Simulation summary

gas-phase dissociative electron attachment e⁻ + ZrCl3(dmp) → ZrCl2(dmp) + Cl⁻, dmp: 3-dimethylaminopropyl; r2SCAN-D4//ωB97X-D3(BJ) (remark: not checked against measurements); thermochemical threshold Eth(0 K) 1.37 eV
the gas-phase dissociative ionization e⁻ + ScI2(OH) → ScI2⁺ + OH + 2 e⁻; r2SCAN-D4//ωB97X-D3(BJ) (remark: not checked against measurements); thermochemical threshold Eth(0 K) 12.25 eV
the gas-phase dissociative electron attachment e⁻ + Hf(NEt2) → Hf + NEt2⁻; B2GP-PLYP-D3(BJ)//ωB97X-D3(BJ) (remark: not checked against measurements; an atom's spin-orbit lowering may be too small); thermochemical threshold Eth(0 K) 3.34 eV
reaction HfCl2(NH2)(g) + e⁻ → HfCl(NH2)(g) + Cl⁻(g); CCSD(T)//ωB97X-D3(BJ) (remark: not checked against measurements; the spin-orbit correction may lower a closed shell slightly too much); thermochemical threshold Eth(0 K) 1.54 eV
polar dissociation of an isolated BrNO molecule to NO⁺ and Br⁻ by electron impact; CCSD(T)//ωB97X-D3(BJ) (remark: not checked against measurements); thermochemical threshold Eth(0 K) 7.04 eV
the gas-phase dissociative ionization e⁻ + PbH2 → PbH⁺ + H + 2 e⁻; B2GP-PLYP-D3(BJ)//ωB97X-D3(BJ) (remark: not checked against measurements); thermochemical threshold Eth(0 K) 9.30 eV
the gas-phase dissociative ionization e⁻ + CH3CF3 → CF3⁺ + CH3 + 2 e⁻, parent molecule: 1,1,1-trifluoroethane; r2SCAN-D4//ωB97X-D3(BJ); thermochemical threshold Eth(0 K) 13.13 eV
the gas-phase dissociative ionization e⁻ + Ge(OEt) → Ge + OEt⁺ (rearranged) + 2 e⁻; CCSD(T)//ωB97X-D3(BJ) (remark: not checked against measurements; an atom's spin-orbit lowering may be too small); thermochemical threshold Eth(0 K) 10.03 eV
the gas-phase dissociative electron attachment e⁻ + SbH3 → SbH2⁻ + H; B2GP-PLYP-D3(BJ)//ωB97X-D3(BJ) (remark: not checked against measurements); thermochemical threshold Eth(0 K) 1.46 eV
gas-phase ion-pair formation e⁻ + InCl2(OSiMe3) → InCl(OSiMe3)⁺ + Cl⁻ + e⁻; ωB97M-V//ωB97X-D3(BJ) (remark: not checked against measurements); thermochemical threshold Eth(0 K) 7.63 eV
gas-phase dissociative electron attachment e⁻ + SiCl3(dmp) → SiCl3⁻ + dmp, dmp: 3-dimethylaminopropyl; PBE0-D3(BJ)//ωB97X-D3(BJ) (remark: not checked against measurements); thermochemical threshold Eth(0 K) 0.98 eV
the gas-phase dissociative ionization e⁻ + Zr(NCO)(OMe)3 → Zr(OMe)3⁺ + NCO + 2 e⁻; PBE0-D3(BJ)//ωB97X-D3(BJ) (remark: not checked against measurements); thermochemical threshold Eth(0 K) 11.05 eV
gas-phase DI channel e⁻ + CrF5 → 2e⁻ + CrF4⁺ + F; B2GP-PLYP-D3(BJ)//ωB97X-D3(BJ) (remark: not checked against measurements); thermochemical threshold Eth(0 K) 13.11 eV
gas-phase dissociative ionization e⁻ + C5Me5 → C10H14⁺ (SMILES C=C1C(C)=C(C)C(C)=C1C) + H + 2 e⁻, parent molecule: pentamethylcyclopentadienyl radical; CCSD(T)//ωB97X-D3(BJ) (remark: not checked against measurements); thermochemical threshold Eth(0 K) 9.38 eV
O⁺ fragment ion production via e⁻ + PO2Br → POBr + O⁺ + 2e⁻ in the gas phase; CCSD(T)//ωB97X-D3(BJ) (remark: not checked against measurements); thermochemical threshold Eth(0 K) 18.38 eV
process BeO(g) + e⁻ → Be⁺(g) + O(g) + 2e⁻; CCSD(T)//ωB97X-D3(BJ) (remark: not checked against measurements); thermochemical threshold Eth(0 K) 13.73 eV
gas-phase ion-pair formation e⁻ + Zr(CH2SiMe3)Cl3 → Zr(CH2SiMe3)Cl2⁺ (rearranged) + Cl⁻ + e⁻; ωB97M-V//ωB97X-D3(BJ) (remark: not checked against measurements); thermochemical threshold Eth(0 K) 7.47 eV
gas-phase dissociative ionization e⁻ + TiCl(NMe2) → TiCl⁺ + NMe2 + 2 e⁻; CCSD(T)//ωB97X-D3(BJ) (remark: not checked against measurements); thermochemical threshold Eth(0 K) 10.83 eV
dissociative attachment process e + PbOF2 → O + PbF2⁻ in the gas phase; r2SCAN-D4//ωB97X-D3(BJ) (remark: not checked against measurements); thermochemical threshold Eth(0 K) -0.61 eV
the gas-phase dissociative ionization e⁻ + Ru(allyl)(cod) → Ru(cod)⁺ + allyl + 2 e⁻, cod: 1,5-cyclooctadiene; r2SCAN-D4//ωB97X-D3(BJ) (remark: not checked against measurements); thermochemical threshold Eth(0 K) 8.83 eV
gas-phase dissociative electron attachment e⁻ + AlH2(tBu) → AlH2 + tBu⁻; ωB97M-V//ωB97X-D3(BJ) (remark: not checked against measurements); thermochemical threshold Eth(0 K) 3.11 eV
gas-phase dissociative electron attachment e⁻ + BHEt2 → BEt2 + H⁻; PBE0-D3(BJ)//ωB97X-D3(BJ) (remark: not checked against measurements); thermochemical threshold Eth(0 K) 3.63 eV
polar dissociation of an isolated PtBr2(CO) molecule to PtBr(CO)⁺ and Br⁻ by electron impact; PBE0-D3(BJ)//ωB97X-D3(BJ) (remark: not checked against measurements); thermochemical threshold Eth(0 K) 8.57 eV
formation of [CF3]⁻ and rearranged [Si(CF3)2]⁺ from Si(CF3)3(g) by an electron-impact ion-pair process; PBE0-D3(BJ)//ωB97X-D3(BJ) (remark: not checked against measurements); thermochemical threshold Eth(0 K) 8.51 eV